At the rev-vdW-DF2//r2SCAN+rVV10 level, the reaction Al(hfac)3* → Al vacancy + Al(hfac)3(g) at a top Al atom (originally bonded to 5 F) on α-AlF3(01-12) at its fivefold site (1.92 nm² cell) (remark: not checked against measurements; a state may be metastable) shows an etch product desorption energy of 2.26 eV. According to r2SCAN+rVV10, the reaction Al(NMe2)2* + F* → Al vacancy + AlF(NMe2)2(g) at a top Al atom (originally bonded to 2 O and 2 F) on amorphous Al2O3 with 7.2 F per nm² (1.11 nm² cell) (remark: not checked against measurements; a state may be metastable; one patch of a glass that a learned potential made; the surface is metastable, as it has a lower form) has an etch product desorption energy of 3.07 eV. According to RPBE//r2SCAN+rVV10, the reaction Hf(dmae)* + 3 Cl* → Hf vacancy + HfCl3(dmae)(g) (dmae = 2-dimethylaminoethoxide) at a top Hf atom (originally bonded to 4 O and 3 Cl) on m-HfO2(-111) chlorinated to 9.2 Cl per nm² (1.31 nm^2 surface supercell) (remark: not checked against measurements; includes the strain of a crowded layer; may include a rearrangement of the surface) has an etch product desorption energy of -0.15 eV. According to ωB97M-V//r2SCAN+rVV10, the reaction Zr(py)* + 4 F* → ZrF4(py)(g) (py = pyridine) at the added Zr atom (originally bonded to 6 F) on β-ZrF4(100) with one added ZrF4 unit (1.54 nm² cell) (remark: not checked against measurements) has an etch product desorption energy of 2.63 eV. At the HSE06-D3(BJ)//r2SCAN+rVV10 level, the reaction Sc(CO)* + 3 F* → Sc vacancy + ScF3(CO)(g) at a top Sc atom (originally bonded to 5 F) on ScF3(100) at its fivefold site (1.62 nm^2 surface supercell) (remark: not checked against measurements; the vacancy's form may be peculiar to r2SCAN+rVV10) shows an etch product desorption energy of 5.89 eV. According to RPBE//r2SCAN+rVV10, the reaction Ga(CH3COO)3* + 3 H* (on O) → Ga vacancy holding 3 H + Ga(CH3COO)3(g) at a top Ga atom (originally bonded to 3 O) on bare β-Ga2O3(010) (1.37 nm² cell) (remark: not checked against measurements; a state may be metastable; the surface is metastable, as it has a lower form) has an etch product desorption energy of 2.07 eV. According to rev-vdW-DF2//r2SCAN+rVV10, the reaction HfBr2* + 2 F* → HfF2Br2(g) at the added Hf atom (originally bonded to 6 F) on HfF4(100) carrying one additional HfF4 formula unit (1.52 nm^2 surface supercell) (remark: not checked against measurements) has an etch product desorption energy of 1.28 eV. At the RPBE//r2SCAN+rVV10 level, the reaction GaCl3* → Ga vacancy + GaCl3(g) at a top Ga atom (originally bonded to 5 F) on GaF3(01-12) at its fivefold site (2.01 nm^2 surface supercell) (remark: not checked against measurements; a state may be metastable) shows an etch product desorption energy of 0.70 eV. According to r2SCAN+rVV10, the reaction CoBr* + Cl* → Co vacancy + CoClBr(g) at a top Co atom (originally bonded to 5 Cl) on CoCl2(10-14) (1.49 nm² cell) (remark: not checked against measurements) has an etch product desorption energy of 2.84 eV. At the r2SCAN+rVV10 level, the reaction Ni(CNCH3)* + 2 Cl* → Ni vacancy + NiCl2(CNCH3)(g) at a top Ni atom (originally bonded to 5 Cl) on NiCl2(10-14) (1.44 nm^2 surface supercell) (remark: not checked against measurements; another spin state is close in energy) shows an etch product desorption energy of 3.22 eV. At the RPBE//r2SCAN+rVV10 level, the reaction ZnCl2(THF)* + 2 H* (on O) → Zn vacancy holding 2 H + ZnCl2(THF)(g) at a top Zn atom (originally bonded to 3 O) on clean wurtzite ZnO(10-10) surface (1.34 nm^2 surface supercell) (remark: not checked against measurements; a state may be metastable) shows an etch product desorption energy of 1.22 eV. At the rev-vdW-DF2//r2SCAN+rVV10 level, the reaction Ti(acac)* + 3 F* → Ti vacancy + TiF3(acac)(g) at a top Ti atom (originally bonded to 4 O and 2 F) on anatase TiO2(101) fluorinated to 10.3 F per nm² (1.16 nm^2 surface supercell) (remark: not checked against measurements) shows an etch product desorption energy of 3.05 eV.